DFT results

Calculations on N incorporated on the O sublattice (NO) in Cs2MoOBr5 (I4mm, no. 107) (site fraction 1/4) with r2SCAN meta-GGA yield an a of 7.541 Å, a c-axis length of 10.97 Å, an average distance from the impurity site to its closest neighbour of 1.641 Å and a relative variation of the volume per atom of -0.228 %. With r2SCAN meta-GGA, we obtain for Cu substituting for Si in Ni6SiSb (P4/mmm) (1 in 4) an a of 3.603 Å, a c-axis length of 7.089 Å, an average nearest-neighbor distance at the 12-coordinate dopant site of 2.508 Å and a relative variation of the volume per atom of 0.156 %. With r2SCAN meta-GGA, we obtain for 6H-BaFeO3 an a of 5.625 Å and a c-axis length of 13.66 Å. Calculations on Ni substituting for W in 2H-WTe2 (P63/mmc) (1 in 8) with r²SCAN+rVV10 yield an a of 3.526 Å, a c-axis length of 14.37 Å, an average nearest-neighbor distance at the 6-coordinate dopant site of 2.668 Å and a relative variation of the volume per atom of 0.775 %. With r2SCAN meta-GGA, we obtain for Tl2Cu2ZrS4 (C2/m, no. 12) an a of 13.86 Å, a lattice constant b of 3.782 Å and a c-axis length of 7.695 Å. Calculations on Y2ScAu2 (P4/mbm, no. 127) with r2SCAN meta-GGA yield an a of 8.000 Å, a c-axis length of 3.754 Å, a density ρ of 8.525 g/cm³, an avg. NN distance rNN of 2.971 Å and a closest atom–atom distance of 2.937 Å. With DFT (PBEsol), we obtain for Rh4Ni (C2/m, no. 12) an a of 4.597 Å, a lattice constant b of 2.651 Å, a c-axis length of 10.76 Å, a density ρ of 12.03 g/cm³, an avg. NN distance rNN of 2.592 Å and a Ni–neighbour distance averaged over the 12 closest atoms of 2.603 Å. Calculations on Hf2Fe2IrRhAl2 (P-4m2, no. 115) with r2SCAN meta-GGA yield an a of 4.337 Å, a c-axis length of 6.135 Å, a density ρ of 11.77 g/cm³, an avg. NN distance rNN of 2.650 Å and an Al–neighbour distance averaged over the 8 closest atoms of 2.656 Å. With r2SCAN meta-GGA, we obtain for Ni incorporated on the Ge sublattice (NiGe) (site 2 of 2) in TaGe2 (tantalum digermanide) (P6_222, no. 180) (x_Ni = 5.56%) an a of 4.941 Å, a c-axis length of 6.769 Å, an average nearest-neighbor distance at the 10-coordinate dopant site of 2.702 Å and a relative variation of the volume per atom of -0.875 %. Calculations on PtNi3Si4 (P2_1/m, no. 11) with r2SCAN meta-GGA yield an a of 5.240 Å, a lattice constant b of 3.401 Å, a c-axis length of 11.42 Å, a density ρ of 7.891 g/cm³, an avg. NN distance rNN of 2.300 Å and a β (conventional cell) of 90.25 °. Calculations on P substituting for Sb in Ca4InSb (P4/mmm) (1 in 4) with r2SCAN meta-GGA yield an a of 5.306 Å, a c-axis length of 7.427 Å, an average nearest-neighbor distance at the 8-coordinate dopant site of 3.177 Å and a relative variation of the volume per atom of -2.731 %. Calculations on Ba2Pt4NiGe3 (P-4m2, no. 115) with r2SCAN meta-GGA yield an a of 4.450 Å and a c-axis length of 10.26 Å. With r2SCAN meta-GGA, we obtain for Cl incorporated on the S sublattice (ClS) in MgCd5STe5 (P3m1, no. 156) (site fraction 1/4) an a of 4.574 Å, a c-axis length of 22.24 Å and a relative variation of the volume per atom of 1.673 %. Calculations on Tl2Pb2Se3 (C2/m, no. 12) with HSE06 hybrid DFT yield an a of 14.56 Å, a lattice constant b of 4.366 Å, a c-axis length of 7.192 Å, a density ρ of 7.724 g/cm³, an avg. NN distance rNN of 2.899 Å and a β (conventional cell) of 94.30 °. With r2SCAN meta-GGA, we obtain for N incorporated on the C sublattice (NC) (next to 3 Hf and 3 Ta) in Hf5TaC2 (P3m1, no. 156) (x_N = 5.56%) an a of 3.203 Å, a c-axis length of 15.57 Å, an average nearest-neighbor distance at the 6-coordinate dopant site of 2.243 Å and a relative variation of the volume per atom of -0.123 %. With DFT (PBEsol), we obtain for a film, in (110) orientation, of CoPtCuAl5 (thickness: approx. 8 Å) an a of 4.000 Å, a lattice constant b of 13.71 Å, an avg. NN distance rNN of 2.531 Å and a thickness between the outermost atoms of 6.552 Å. With r2SCAN meta-GGA, we obtain for Sn incorporated on the Hf sublattice (SnHf) (15-fold site) in Hf3Se (Cmcm, no. 63) (site fraction 1/18) an a of 3.416 Å, a lattice constant b of 10.74 Å, an average nearest-neighbor distance at the 15-coordinate dopant site of 3.294 Å and a relative variation of the volume per atom of 0.971 %. Calculations on Se substituting for B in alpha-MoB2 (P6/mmm) (2.78% Se) with r2SCAN meta-GGA yield an a of 3.082 Å, a c-axis length of 3.316 Å, an average nearest-neighbor distance at the 3-coordinate dopant site of 2.002 Å and a relative variation of the volume per atom of 4.115 %. Calculations on Ge incorporated on the As sublattice (GeAs) in AsOF (P2_1/c, no. 14) (site fraction 1/8) with HSE06+D3 yield an a of 5.155 Å, a lattice constant b of 4.614 Å, a c-axis length of 9.217 Å, an average nearest-neighbor distance at the 3-coordinate dopant site of 1.772 Å and a relative variation of the volume per atom of 0.176 %. Calculations on Co2CuSi2 (P4/mbm, no. 127) with r2SCAN meta-GGA yield an a of 6.551 Å and a c-axis length of 2.568 Å. Calculations on Si incorporated on the Sn sublattice (SiSn) in BeAg2SnS4 (I-42m, no. 121) (site fraction 1/4) with r2SCAN meta-GGA yield an a of 5.182 Å, a c-axis length of 12.29 Å, an average nearest-neighbor distance at the 4-coordinate dopant site of 2.165 Å and a relative variation of the volume per atom of -2.499 %. With r2SCAN meta-GGA, we obtain for Na incorporated on the Ba sublattice (NaBa) (site 2 of 2) in Ba2ZnO3 (C2/c, no. 15) (site fraction 1/8) an a of 5.751 Å, a lattice constant b of 11.32 Å, a c-axis length of 12.58 Å, an average nearest-neighbor distance at the 6-coordinate dopant site of 2.713 Å and a relative variation of the volume per atom of -2.201 %. Calculations on Ti substituting for Sc in ScAl3C3 (P63/mmc) (1 in 6) with r2SCAN meta-GGA yield an a of 3.336 Å, a c-axis length of 16.64 Å, an average nearest-neighbor distance at the 6-coordinate dopant site of 2.378 Å and a relative variation of the volume per atom of -1.037 %. With r2SCAN meta-GGA, we obtain for Mo2CrRuN4 (P-3m1, no. 164) an a of 2.835 Å and a c-axis length of 10.92 Å.